Calculated properties

Ge2Te3 (#162)
functional: rVV10
cell volume per atom: 30.8 A^3/atom

Ag4SSr2Te3 (#38)
functional: BEEF-vdW
E_f: -0.70 eV per atom